Relaxed structures from a DFT study of Ca on Hf's site next to W on Hf's site in HfO2 (P21/c)

They can include metastable forms and reference structures, such as a clean host or a free molecule. Learned potentials proposed many of the starting structures, and made any amorphous part.

A periodic cell (CaHf46O96W), relaxed in HSE06:
144
Lattice="-4.2463 10.3485 -5.2284 4.2463 10.3485 5.2284 11.134 -5.1742 -5.2284" pbc="T T T"
Hf 7.786 7.545 -8.901
O 6.126 6.502 -8.041
O 6.6 3.817 -7.841
O 6.678 9.125 -7.726
O 8.535 7.015 -7.064
O 8.516 1.744 -7.022
O 3.399 6.893 -7.037
Hf 5.106 2.81 -6.766
Hf -0.014 7.976 -6.75
Hf 5.153 7.938 -6.746
Ca 7.343 5.326 -6.353
Hf 7.336 0.203 -6.321
Hf 2.216 5.392 -6.32
Hf 2.231 10.56 -6.312
Hf 7.348 10.564 -6.31
O 9.054 -0.874 -6.022
O 3.926 4.313 -6.035
O -1.198 9.459 -6.009
O 3.937 9.464 -6.022
O 9.089 9.532 -6.049
O 9.27 4.329 -5.86
O 10.899 -3.849 -5.373
O 5.758 1.285 -5.349
O 10.919 1.358 -5.337
O 0.639 6.509 -5.346
O 10.863 6.46 -5.317
O 0.65 11.681 -5.348
O 5.76 11.686 -5.34
O 10.894 11.686 -5.33
O 5.755 6.569 -5.215
O 6.165 3.752 -5.076
O 1.123 9.023 -5.097
O 6.271 9.049 -5.11
O 8.097 0.918 -4.448
O 2.945 6.044 -4.425
O -2.167 11.228 -4.434
O 2.969 11.237 -4.444
O 8.081 11.218 -4.416
Hf 4.689 4.967 -4.152
O 8.318 5.994 -4.236
Hf 4.669 10.125 -4.151
Hf 9.793 -0.215 -4.13
W 9.756 4.908 -4.13
Hf -0.461 10.138 -4.134
Hf 9.801 10.124 -4.148
Hf 9.801 15.315 -4.132
Hf 6.834 2.338 -3.729
Hf 12.056 2.364 -3.686
Hf 1.782 7.541 -3.702
Hf 12.029 7.538 -3.719
Hf 6.862 7.567 -3.678
Hf 1.772 12.726 -3.703
Hf 6.896 12.718 -3.692
Hf 12.001 12.738 -3.696
O 8.668 3.535 -3.475
O 8.59 -1.67 -3.396
O 3.491 3.466 -3.406
O 3.489 8.64 -3.4
O 8.62 8.605 -3.44
O -1.662 8.675 -3.359
O -1.612 13.833 -3.447
O 3.495 13.809 -3.423
O 8.544 13.846 -3.408
O 10.462 6.316 -2.825
O 5.327 1.252 -2.741
O 10.448 1.283 -2.728
O 0.2 6.428 -2.726
O 5.319 6.413 -2.68
O 0.209 11.604 -2.725
O 5.321 11.583 -2.723
O 10.465 11.552 -2.721
O 5.334 16.78 -2.744
O 5.795 -1.251 -2.49
O 0.677 3.916 -2.495
O 5.825 3.91 -2.496
O 10.85 3.95 -2.546
O 10.922 9.042 -2.495
O 0.677 9.082 -2.463
O 5.82 9.063 -2.514
O 0.703 14.28 -2.511
O 5.792 14.265 -2.503
O 2.529 1.706 -1.822
O 7.655 1.727 -1.849
O 12.751 1.751 -1.797
O 2.51 6.885 -1.808
O 7.629 6.889 -1.81
O 12.743 6.892 -1.824
O 7.638 12.048 -1.816
O 2.519 12.053 -1.824
O 2.52 17.225 -1.818
Hf -0.917 13.148 -1.551
Hf -0.894 2.8 -1.525
Hf 4.231 2.811 -1.527
Hf 9.367 2.778 -1.494
Hf -0.869 7.938 -1.535
Hf 4.225 7.965 -1.516
Hf 9.336 7.979 -1.529
Hf 4.232 13.151 -1.53
Hf 1.334 0.22 -1.089
Hf 1.34 5.374 -1.078
Hf 6.452 5.383 -1.077
Hf 11.597 5.388 -1.082
Hf 1.334 10.573 -1.076
Hf 6.454 10.564 -1.089
Hf 1.331 15.737 -1.077
O 3.061 4.31 -0.804
O 8.178 4.29 -0.819
O 13.29 4.296 -0.798
O 3.038 9.461 -0.787
O 8.17 9.454 -0.804
O 3.046 14.64 -0.796
O 10.009 6.501 -0.159
O 4.889 6.513 -0.093
O 4.894 11.679 -0.121
O 5.37 3.846 0.11
O 10.489 3.835 0.096
O 0.228 3.857 0.118
O 5.365 9.018 0.104
O 10.487 9.012 0.117
O 0.243 14.179 0.116
O 5.363 14.19 0.112
O 0.246 19.373 0.081
O 0.271 9.085 0.246
O 7.208 6.047 0.799
O 2.087 6.056 0.805
O 12.31 6.057 0.785
O 7.204 11.22 0.789
O 2.107 11.257 0.778
O 2.083 16.404 0.805
Hf 3.811 4.966 1.095
Hf 8.921 4.96 1.078
Hf 3.803 10.139 1.083
Hf 8.913 10.119 1.085
Hf 3.787 15.304 1.083
Hf 6.018 7.546 1.534
Hf 11.159 7.554 1.533
Hf 6.029 12.726 1.525
O 7.731 8.633 1.818
O 2.616 8.655 1.832
O 2.604 13.814 1.819
O 4.442 6.441 2.516
O 4.452 11.611 2.49
O 4.937 9.098 2.716
Hf 3.367 7.987 3.708

A periodic cell (CaHf46O96W, charge -1, net moment 1 μB), relaxed in HSE06:
144
Lattice="-4.2463 10.3485 -5.2284 4.2463 10.3485 5.2284 11.134 -5.1742 -5.2284" pbc="T T T"
Hf 7.778 7.546 -8.94
O 6.259 6.392 -7.907
O 6.713 3.94 -7.719
O 6.687 9.069 -7.724
O 8.536 1.686 -7.05
O 8.479 6.845 -7.02
O 3.388 6.872 -7.049
Hf 5.134 2.825 -6.752
Hf -0.011 7.974 -6.761
Hf 5.098 7.973 -6.758
Hf 7.342 0.219 -6.312
Hf 2.206 5.383 -6.305
W 7.374 5.429 -6.299
Hf 2.2 10.555 -6.319
Hf 7.345 10.567 -6.325
O 8.843 4.275 -6.189
O 9.053 -0.892 -6.024
O 3.905 4.273 -6.009
O 9.042 9.44 -6.008
O -1.192 9.479 -6.039
O 3.92 9.461 -6.025
O 5.728 6.463 -5.412
O 10.993 6.598 -5.382
O 10.903 -3.841 -5.323
O 5.769 1.344 -5.349
O 10.861 1.307 -5.342
O 0.64 6.504 -5.334
O 0.639 11.678 -5.34
O 5.774 11.668 -5.343
O 10.897 11.69 -5.344
O 6.272 3.883 -5.141
O 1.117 9.008 -5.129
O 6.228 9.003 -5.115
O 7.935 6.102 -4.582
O 8.059 0.824 -4.412
O 2.96 6.055 -4.43
O -2.164 11.226 -4.424
O 2.946 11.214 -4.421
O 8.089 11.234 -4.439
Hf 4.681 4.96 -4.155
Hf 9.797 -0.221 -4.141
Ca 9.798 5.019 -4.122
Hf -0.447 10.133 -4.149
Hf 4.668 10.144 -4.145
Hf 9.804 10.143 -4.131
Hf 9.812 15.298 -4.137
Hf 6.926 2.374 -3.681
Hf 11.988 2.412 -3.711
Hf 12.036 7.537 -3.69
Hf 1.772 7.552 -3.701
Hf 6.888 7.572 -3.703
Hf 1.77 12.713 -3.697
Hf 6.902 12.723 -3.7
Hf 12.035 12.728 -3.697
O 8.629 -1.744 -3.417
O 8.6 3.341 -3.377
O 3.492 3.47 -3.407
O -1.615 8.617 -3.438
O 3.492 8.636 -3.417
O 8.62 8.637 -3.409
O -1.648 13.801 -3.395
O 3.476 13.817 -3.405
O 8.624 13.821 -3.401
O 5.308 1.245 -2.718
O 10.462 1.226 -2.727
O 0.192 6.449 -2.715
O 5.329 6.442 -2.746
O 0.185 11.607 -2.736
O 5.33 11.613 -2.732
O 10.453 11.632 -2.733
O 5.319 16.773 -2.715
O 10.543 6.529 -2.614
O 5.81 -1.266 -2.51
O 0.687 3.932 -2.498
O 5.801 3.922 -2.503
O 0.68 9.107 -2.541
O 5.797 9.107 -2.496
O 10.935 9.132 -2.501
O 0.672 14.264 -2.487
O 5.797 14.263 -2.485
O 11.016 3.845 -2.409
O 7.668 6.855 -1.854
O 2.516 1.718 -1.807
O 7.622 1.684 -1.782
O 12.799 1.671 -1.833
O 12.852 6.84 -1.822
O 2.518 6.887 -1.82
O 2.521 12.053 -1.824
O 7.656 12.059 -1.82
O 2.522 17.234 -1.819
Hf 9.355 2.806 -1.552
Hf -0.885 2.802 -1.527
Hf 4.236 2.803 -1.527
Hf -0.897 7.987 -1.533
Hf 4.231 7.984 -1.527
Hf 9.389 7.96 -1.53
Hf 4.224 13.146 -1.524
Hf -0.862 13.165 -1.502
Hf 1.336 0.212 -1.084
Hf 1.327 5.404 -1.076
Hf 6.467 5.39 -1.093
Hf 11.592 5.381 -1.091
Hf 1.319 10.553 -1.075
Hf 6.474 10.572 -1.085
Hf 1.334 15.744 -1.081
O 3.04 4.296 -0.791
O 8.17 4.294 -0.788
O 13.322 4.283 -0.78
O 3.071 9.484 -0.804
O 8.174 9.47 -0.797
O 3.046 14.646 -0.79
O 4.887 6.503 -0.124
O 10.01 6.495 -0.078
O 4.896 11.683 -0.113
O 0.283 8.955 -0.001
O 0.245 3.839 0.119
O 5.356 3.844 0.119
O 10.485 3.849 0.149
O 5.375 9.014 0.117
O 10.492 9.005 0.109
O 0.242 14.236 0.127
O 5.357 14.194 0.125
O 0.254 19.37 0.12
O 2.068 6.061 0.794
O 7.206 6.062 0.785
O 12.35 6.052 0.801
O 2.094 11.215 0.806
O 7.209 11.231 0.801
O 2.082 16.408 0.793
Hf 3.773 4.961 1.085
Hf 8.92 4.954 1.092
Hf 3.796 10.131 1.088
Hf 8.926 10.135 1.08
Hf 3.791 15.313 1.094
Hf 6.021 7.546 1.523
Hf 11.142 7.531 1.526
Hf 6.025 12.726 1.531
O 2.612 8.632 1.808
O 7.737 8.642 1.816
O 2.616 13.822 1.824
O 4.458 6.424 2.492
O 4.467 11.604 2.503
O 4.926 9.09 2.732
Hf 3.344 7.971 3.692

A periodic cell (CaHf46O96W, charge -2, net moment 2 μB), relaxed in HSE06:
144
Lattice="-4.2463 10.3485 -5.2284 4.2463 10.3485 5.2284 11.134 -5.1742 -5.2284" pbc="T T T"
Hf 7.787 7.538 -8.901
O 6.129 6.5 -8.048
O 6.598 3.818 -7.838
O 6.681 9.119 -7.732
O 8.524 1.7 -7.051
O 8.547 7.003 -7.083
O 3.388 6.889 -7.035
Hf 5.104 2.807 -6.764
Hf -0.013 7.977 -6.754
Hf 5.152 7.934 -6.744
Hf 7.339 0.208 -6.323
Ca 7.351 5.324 -6.31
Hf 2.209 5.39 -6.314
Hf 2.231 10.558 -6.31
Hf 7.338 10.574 -6.318
O 9.055 -0.893 -6.018
O 3.903 4.301 -6.035
O -1.196 9.463 -6.016
O 3.938 9.457 -6.022
O 9.081 9.523 -6.041
O 9.204 4.224 -5.886
O 10.907 -3.852 -5.375
O 5.764 1.281 -5.365
O 5.761 11.684 -5.352
O 10.9 1.328 -5.339
O 0.628 6.509 -5.345
O 10.885 6.492 -5.315
O 0.649 11.677 -5.342
O 10.898 11.695 -5.338
O 5.681 6.564 -5.242
O 6.13 3.743 -5.074
O 1.118 9.014 -5.11
O 6.284 9.033 -5.121
O 8.084 0.876 -4.439
O 2.926 6.028 -4.419
O -2.161 11.226 -4.438
O 2.961 11.213 -4.424
O 8.087 11.244 -4.435
O 8.201 6.06 -4.26
Hf 4.689 4.968 -4.153
W 9.825 4.954 -4.166
Hf 4.69 10.115 -4.154
Hf 9.796 -0.222 -4.133
Hf -0.458 10.129 -4.133
Hf 9.797 10.129 -4.141
Hf 9.798 15.312 -4.134
Hf 6.906 2.38 -3.712
Hf 12.028 2.385 -3.708
Hf 1.776 7.538 -3.7
Hf 6.927 7.497 -3.71
Hf 12.01 7.526 -3.696
Hf 1.773 12.716 -3.698
Hf 6.887 12.722 -3.712
Hf 12.002 12.736 -3.693
O 8.591 -1.683 -3.398
O 3.481 3.468 -3.403
O 8.609 3.467 -3.402
O 3.494 8.627 -3.417
O -1.657 8.66 -3.381
O 8.612 8.666 -3.398
O -1.614 13.841 -3.447
O 3.49 13.801 -3.421
O 8.535 13.857 -3.409
O 5.332 1.258 -2.732
O 10.455 1.273 -2.735
O 0.219 6.409 -2.733
O 5.326 6.415 -2.688
O 10.454 6.442 -2.696
O 0.206 11.6 -2.723
O 5.317 11.6 -2.736
O 10.449 11.57 -2.73
O 5.322 16.781 -2.727
O 5.799 -1.251 -2.494
O 0.682 3.908 -2.495
O 5.804 3.918 -2.482
O 10.918 3.953 -2.55
O 0.683 9.086 -2.504
O 5.805 9.092 -2.508
O 10.943 9.075 -2.493
O 0.698 14.277 -2.506
O 5.785 14.27 -2.505
O 2.527 1.706 -1.82
O 7.647 1.709 -1.806
O 12.765 1.738 -1.814
O 2.517 6.893 -1.808
O 7.612 6.925 -1.762
O 12.787 6.868 -1.825
O 2.515 12.062 -1.816
O 7.632 12.051 -1.829
O 2.515 17.236 -1.811
Hf 9.347 2.824 -1.552
Hf -0.888 2.8 -1.526
Hf 4.24 2.806 -1.532
Hf -0.88 7.967 -1.509
Hf 4.245 7.975 -1.534
Hf 9.355 7.968 -1.527
Hf 4.228 13.144 -1.532
Hf -0.917 13.152 -1.543
Hf 1.333 0.218 -1.091
Hf 1.339 5.383 -1.082
Hf 6.455 5.393 -1.082
Hf 11.574 5.4 -1.092
Hf 1.326 10.554 -1.073
Hf 6.464 10.558 -1.098
Hf 1.327 15.738 -1.078
O 3.061 4.31 -0.808
O 8.164 4.303 -0.789
O 13.29 4.297 -0.801
O 3.071 9.487 -0.813
O 8.176 9.477 -0.793
O 3.047 14.646 -0.804
O 4.89 6.516 -0.1
O 9.996 6.499 -0.105
O 4.9 11.679 -0.125
O 0.238 3.849 0.115
O 5.366 3.842 0.117
O 10.482 3.846 0.09
O 0.357 9.022 0.125
O 5.374 9.017 0.11
O 10.489 9 0.116
O 0.242 14.191 0.126
O 5.354 14.187 0.113
O 0.247 19.377 0.082
O 7.193 6.039 0.822
O 2.085 6.062 0.795
O 12.315 6.064 0.783
O 2.104 11.246 0.784
O 7.208 11.226 0.795
O 2.081 16.4 0.797
Hf 3.805 4.969 1.088
Hf 8.916 4.961 1.085
Hf 3.801 10.138 1.075
Hf 8.929 10.138 1.08
Hf 3.783 15.302 1.087
Hf 11.154 7.549 1.537
Hf 6.021 7.55 1.533
Hf 6.03 12.724 1.525
O 2.628 8.644 1.814
O 7.736 8.639 1.817
O 2.604 13.813 1.82
O 4.446 6.438 2.509
O 4.459 11.605 2.484
O 4.937 9.097 2.718
Hf 3.353 7.99 3.7

A periodic cell (CaHf46O96W), relaxed in DD-r2SCAN (22% exact exchange):
144
Lattice="-4.2408 10.328 -5.2028 4.2408 10.328 5.2028 11.0645 -5.164 -5.2028" pbc="T T T"
Hf 7.718 7.534 -8.857
O 6.066 6.487 -7.997
O 6.549 3.814 -7.805
O 6.626 9.111 -7.695
O 8.439 1.763 -6.968
O 3.346 6.901 -6.985
O 8.45 7.031 -7.004
Hf 5.063 2.802 -6.733
Hf 5.107 7.922 -6.713
Hf -0.033 7.957 -6.717
Hf 7.279 0.202 -6.291
Ca 7.284 5.317 -6.323
Hf 2.185 5.379 -6.289
Hf 2.198 10.537 -6.281
Hf 7.291 10.541 -6.281
O 9.006 -0.85 -6.012
O 3.902 4.325 -6.024
O -1.197 9.461 -5.997
O 3.912 9.466 -6.009
O 9.044 9.541 -6.042
O 9.218 4.343 -5.846
O 10.823 -3.839 -5.341
O 5.707 1.286 -5.319
O 10.842 1.355 -5.306
O 10.782 6.446 -5.28
O 0.612 6.498 -5.314
O 0.623 11.66 -5.315
O 5.709 11.666 -5.309
O 10.818 11.666 -5.299
O 5.702 6.558 -5.189
O 6.125 3.744 -5.055
O 1.108 9.004 -5.078
O 6.23 9.029 -5.091
O 8.031 0.899 -4.41
O 2.902 6.013 -4.385
O -2.186 11.186 -4.392
O 2.925 11.195 -4.404
O 8.012 11.175 -4.376
O 8.243 5.963 -4.198
Hf 9.735 -0.21 -4.11
W 9.696 4.905 -4.111
Hf 4.654 4.961 -4.132
Hf -0.469 10.122 -4.113
Hf 4.634 10.109 -4.129
Hf 9.741 10.11 -4.128
Hf 9.742 15.288 -4.111
Hf 6.789 2.339 -3.71
Hf 11.983 2.362 -3.669
Hf 1.759 7.53 -3.683
Hf 11.957 7.528 -3.7
Hf 6.817 7.555 -3.665
Hf 1.749 12.705 -3.684
Hf 6.848 12.696 -3.675
Hf 11.93 12.717 -3.678
O 8.627 3.51 -3.475
O 8.549 -1.684 -3.398
O 3.476 3.44 -3.407
O -1.651 8.64 -3.358
O 3.475 8.603 -3.401
O 8.583 8.568 -3.444
O -1.597 13.778 -3.449
O 3.48 13.763 -3.424
O 8.506 13.797 -3.413
O 10.39 6.308 -2.803
O 5.287 1.25 -2.721
O 10.381 1.281 -2.711
O 0.184 6.414 -2.707
O 5.279 6.4 -2.665
O 10.397 11.532 -2.704
O 0.191 11.579 -2.703
O 5.278 11.56 -2.705
O 5.291 16.746 -2.725
O 5.764 -1.245 -2.484
O 0.671 3.91 -2.488
O 5.794 3.906 -2.488
O 10.795 3.949 -2.543
O 5.789 9.049 -2.507
O 10.866 9.031 -2.489
O 0.672 9.067 -2.457
O 5.762 14.24 -2.496
O 0.696 14.255 -2.503
O 2.495 1.724 -1.795
O 7.599 1.742 -1.823
O 12.664 1.774 -1.768
O 2.477 6.892 -1.78
O 7.573 6.897 -1.785
O 12.658 6.9 -1.797
O 7.579 12.046 -1.79
O 2.485 12.051 -1.795
O 2.487 17.212 -1.791
Hf -0.894 2.792 -1.517
Hf 4.207 2.803 -1.519
Hf 9.316 2.772 -1.488
Hf -0.87 7.923 -1.523
Hf 4.201 7.948 -1.508
Hf 9.288 7.96 -1.524
Hf -0.918 13.119 -1.54
Hf 4.207 13.122 -1.522
Hf 1.321 0.218 -1.083
Hf 1.328 5.361 -1.074
Hf 6.415 5.371 -1.074
Hf 11.533 5.376 -1.076
Hf 1.322 10.548 -1.071
Hf 6.417 10.541 -1.085
Hf 1.318 15.703 -1.073
O 3.057 4.323 -0.817
O 8.148 4.303 -0.833
O 13.238 4.312 -0.815
O 3.035 9.465 -0.802
O 8.141 9.455 -0.819
O 3.042 14.632 -0.81
O 9.951 6.492 -0.151
O 4.857 6.502 -0.089
O 4.862 11.659 -0.115
O 0.233 3.845 0.112
O 5.349 3.837 0.105
O 10.443 3.827 0.089
O 5.344 8.999 0.099
O 10.442 8.994 0.11
O 0.246 14.147 0.11
O 5.343 14.161 0.106
O 0.25 19.332 0.077
O 0.273 9.059 0.232
O 2.062 6.02 0.822
O 7.16 6.017 0.812
O 12.236 6.026 0.799
O 2.081 11.212 0.795
O 7.156 11.178 0.803
O 2.059 16.351 0.821
Hf 3.795 4.958 1.091
Hf 8.881 4.955 1.073
Hf 3.789 10.123 1.078
Hf 8.874 10.104 1.08
Hf 3.773 15.278 1.078
Hf 5.99 7.535 1.525
Hf 11.105 7.543 1.525
Hf 6.001 12.704 1.518
O 2.622 8.616 1.803
O 7.712 8.597 1.791
O 2.61 13.766 1.792
O 4.419 6.427 2.508
O 4.429 11.587 2.483
O 4.925 9.083 2.699
Hf 3.361 7.969 3.691

A periodic cell (CaHf46O96W, charge -1, net moment 1 μB), relaxed in DD-r2SCAN (22% exact exchange):
144
Lattice="-4.2408 10.328 -5.2028 4.2408 10.328 5.2028 11.0645 -5.164 -5.2028" pbc="T T T"
Hf 7.714 7.538 -8.894
O 6.208 6.376 -7.856
O 6.67 3.951 -7.663
O 6.641 9.053 -7.691
O 8.457 1.708 -6.993
O 8.418 6.841 -6.972
O 3.335 6.884 -6.996
Hf 5.089 2.814 -6.715
Hf -0.029 7.957 -6.728
Hf 5.054 7.959 -6.723
Hf 7.286 0.214 -6.282
Hf 2.175 5.371 -6.275
W 7.312 5.415 -6.267
Hf 2.168 10.534 -6.29
Hf 7.289 10.542 -6.293
O 8.859 4.318 -6.202
O 9.008 -0.866 -6.015
O 3.886 4.291 -6.002
O 8.997 9.442 -6.002
O -1.188 9.484 -6.03
O 3.901 9.47 -6.018
O 5.65 6.48 -5.361
O 10.827 -3.829 -5.288
O 5.719 1.342 -5.317
O 10.787 1.31 -5.309
O 0.613 6.496 -5.305
O 10.918 6.588 -5.35
O 0.614 11.659 -5.311
O 5.725 11.652 -5.311
O 10.822 11.665 -5.311
O 6.231 3.87 -5.122
O 1.105 8.99 -5.11
O 6.194 8.993 -5.096
O 7.806 5.991 -4.527
O 7.986 0.793 -4.368
O 2.911 6.017 -4.386
O -2.182 11.182 -4.383
O 2.904 11.17 -4.382
O 8.02 11.183 -4.392
Hf 9.739 -0.215 -4.121
Hf 4.646 4.957 -4.134
Ca 9.742 5.007 -4.109
Hf -0.456 10.116 -4.127
Hf 4.634 10.129 -4.126
Hf 9.746 10.121 -4.113
Hf 9.752 15.274 -4.116
Hf 6.88 2.374 -3.666
Hf 11.921 2.409 -3.692
Hf 1.749 7.541 -3.683
Hf 11.964 7.526 -3.674
Hf 6.825 7.559 -3.687
Hf 1.751 12.692 -3.681
Hf 6.858 12.701 -3.682
Hf 11.97 12.701 -3.677
O -1.596 8.57 -3.451
O 8.597 -1.766 -3.424
O 8.573 3.301 -3.391
O 3.48 3.439 -3.412
O 3.482 8.597 -3.421
O 8.587 8.568 -3.436
O -1.633 13.753 -3.4
O 3.468 13.768 -3.409
O 8.596 13.767 -3.404
O 5.268 1.239 -2.702
O 10.399 1.22 -2.705
O 0.181 6.43 -2.699
O 5.282 6.425 -2.719
O 0.177 11.583 -2.721
O 5.292 11.585 -2.712
O 10.388 11.608 -2.714
O 5.279 16.737 -2.699
O 10.478 6.51 -2.603
O 5.782 -1.26 -2.505
O 0.685 3.924 -2.491
O 5.773 3.916 -2.498
O 0.678 9.093 -2.532
O 5.773 9.085 -2.493
O 10.874 9.114 -2.497
O 0.67 14.237 -2.483
O 5.771 14.236 -2.479
O 10.96 3.841 -2.404
O 2.484 1.736 -1.78
O 7.559 1.712 -1.751
O 12.719 1.69 -1.8
O 2.485 6.898 -1.791
O 7.606 6.862 -1.832
O 12.766 6.852 -1.791
O 2.491 12.051 -1.798
O 7.597 12.06 -1.789
O 2.489 17.222 -1.79
Hf -0.882 2.795 -1.519
Hf 4.212 2.794 -1.521
Hf 9.308 2.798 -1.546
Hf 9.336 7.935 -1.527
Hf -0.897 7.981 -1.52
Hf 4.204 7.964 -1.518
Hf -0.858 13.132 -1.5
Hf 4.202 13.118 -1.516
Hf 1.325 0.209 -1.077
Hf 1.313 5.392 -1.073
Hf 6.429 5.374 -1.087
Hf 11.53 5.367 -1.088
Hf 1.309 10.53 -1.07
Hf 6.436 10.547 -1.08
Hf 1.323 15.708 -1.076
O 3.039 4.31 -0.808
O 8.146 4.309 -0.808
O 13.272 4.299 -0.795
O 3.071 9.49 -0.82
O 8.149 9.474 -0.823
O 3.046 14.639 -0.807
O 4.856 6.494 -0.115
O 9.955 6.484 -0.077
O 4.866 11.663 -0.106
O 0.306 8.935 0.003
O 0.251 3.83 0.113
O 5.339 3.835 0.111
O 10.443 3.841 0.142
O 5.357 8.995 0.111
O 10.446 8.983 0.101
O 0.249 14.205 0.12
O 5.339 14.163 0.118
O 0.258 19.328 0.124
O 2.047 6.028 0.808
O 7.159 6.028 0.799
O 12.275 6.016 0.819
O 2.073 11.174 0.821
O 7.161 11.185 0.814
O 2.058 16.351 0.81
Hf 8.883 4.947 1.086
Hf 3.761 4.956 1.078
Hf 3.783 10.114 1.084
Hf 8.888 10.117 1.072
Hf 3.78 15.286 1.091
Hf 5.995 7.535 1.517
Hf 11.091 7.521 1.516
Hf 5.998 12.703 1.523
O 2.624 8.593 1.783
O 7.721 8.602 1.785
O 2.625 13.774 1.797
O 4.437 6.408 2.487
O 4.445 11.578 2.498
O 4.919 9.074 2.717
Hf 3.342 7.952 3.678

A periodic cell (CaHf46O96W, charge -2, net moment 2 μB), relaxed in DD-r2SCAN (22% exact exchange):
144
Lattice="-4.2408 10.328 -5.2028 4.2408 10.328 5.2028 11.0645 -5.164 -5.2028" pbc="T T T"
Hf 7.721 7.527 -8.856
O 6.069 6.485 -8.001
O 6.548 3.813 -7.801
O 6.63 9.104 -7.699
O 8.448 1.715 -6.999
O 3.335 6.897 -6.982
O 8.465 7.017 -7.024
Hf 5.061 2.799 -6.729
Hf 5.106 7.917 -6.71
Hf -0.032 7.959 -6.72
Hf 7.282 0.205 -6.292
Ca 7.291 5.316 -6.279
Hf 2.177 5.377 -6.282
Hf 2.197 10.534 -6.278
Hf 7.282 10.55 -6.287
O 9.007 -0.87 -6.005
O 3.879 4.313 -6.022
O -1.194 9.467 -6.005
O 3.913 9.459 -6.008
O 9.035 9.529 -6.031
O 9.15 4.236 -5.875
O 10.831 -3.841 -5.341
O 5.713 1.282 -5.332
O 10.824 1.328 -5.307
O 0.603 6.499 -5.313
O 10.812 6.485 -5.286
O 0.622 11.656 -5.309
O 5.71 11.663 -5.32
O 10.822 11.675 -5.306
O 5.628 6.555 -5.213
O 6.09 3.735 -5.052
O 1.103 8.994 -5.09
O 6.242 9.014 -5.1
O 8.017 0.857 -4.399
O 2.884 5.997 -4.378
O -2.18 11.183 -4.396
O 2.917 11.172 -4.383
O 8.018 11.201 -4.394
O 8.127 6.031 -4.222
Hf 9.737 -0.216 -4.111
W 9.763 4.946 -4.145
Hf 4.654 4.961 -4.131
Hf -0.466 10.113 -4.112
Hf 4.654 10.099 -4.131
Hf 9.737 10.114 -4.12
Hf 9.739 15.286 -4.112
Hf 6.857 2.378 -3.692
Hf 11.958 2.382 -3.688
Hf 1.754 7.527 -3.681
Hf 6.877 7.488 -3.692
Hf 11.94 7.518 -3.678
Hf 1.75 12.695 -3.68
Hf 6.839 12.701 -3.692
Hf 11.932 12.715 -3.675
O -1.599 13.786 -3.45
O 8.55 -1.697 -3.398
O 3.466 3.441 -3.403
O 8.567 3.441 -3.399
O -1.644 8.622 -3.382
O 3.479 8.591 -3.416
O 8.572 8.63 -3.399
O 3.476 13.754 -3.421
O 8.497 13.808 -3.411
O 5.29 1.254 -2.712
O 10.389 1.269 -2.715
O 0.202 6.395 -2.714
O 5.285 6.402 -2.67
O 10.39 6.428 -2.68
O 10.381 11.547 -2.711
O 0.189 11.576 -2.704
O 5.275 11.575 -2.716
O 5.28 16.747 -2.707
O 5.768 -1.246 -2.486
O 0.677 3.903 -2.487
O 5.773 3.913 -2.473
O 10.862 3.946 -2.538
O 0.678 9.071 -2.495
O 5.775 9.076 -2.5
O 10.887 9.062 -2.486
O 5.755 14.244 -2.496
O 0.692 14.252 -2.497
O 2.493 1.725 -1.791
O 7.588 1.725 -1.778
O 12.681 1.757 -1.785
O 2.483 6.901 -1.779
O 12.704 6.877 -1.797
O 7.573 12.049 -1.8
O 2.481 12.059 -1.788
O 2.482 17.223 -1.784
O 7.555 6.932 -1.735
Hf -0.887 2.792 -1.517
Hf 4.215 2.798 -1.522
Hf 9.297 2.815 -1.542
Hf -0.88 7.95 -1.5
Hf 9.305 7.95 -1.519
Hf 4.22 7.957 -1.524
Hf -0.916 13.123 -1.532
Hf 4.204 13.116 -1.523
Hf 1.321 0.215 -1.084
Hf 1.326 5.37 -1.076
Hf 6.418 5.38 -1.077
Hf 11.512 5.387 -1.087
Hf 1.314 10.531 -1.068
Hf 6.427 10.534 -1.092
Hf 1.315 15.704 -1.072
O 3.058 4.324 -0.821
O 8.135 4.315 -0.801
O 13.237 4.31 -0.815
O 3.066 9.489 -0.826
O 8.147 9.479 -0.806
O 3.044 14.638 -0.817
O 4.858 6.505 -0.094
O 9.94 6.489 -0.1
O 4.867 11.659 -0.118
O 0.243 3.839 0.111
O 5.345 3.833 0.112
O 10.436 3.837 0.087
O 0.359 9 0.121
O 5.353 8.998 0.106
O 10.443 8.981 0.111
O 0.246 14.163 0.121
O 5.334 14.157 0.109
O 0.251 19.337 0.078
O 2.061 6.028 0.812
O 7.144 6.006 0.837
O 12.242 6.032 0.798
O 2.081 11.204 0.8
O 7.158 11.183 0.811
O 2.059 16.348 0.811
Hf 3.79 4.962 1.085
Hf 8.876 4.955 1.082
Hf 3.786 10.121 1.072
Hf 8.888 10.121 1.076
Hf 3.769 15.276 1.083
Hf 5.993 7.538 1.525
Hf 11.101 7.537 1.529
Hf 6.002 12.703 1.518
O 2.634 8.606 1.788
O 7.717 8.6 1.79
O 2.61 13.767 1.795
O 4.424 6.423 2.503
O 4.436 11.58 2.479
O 4.926 9.083 2.701
Hf 3.349 7.972 3.684
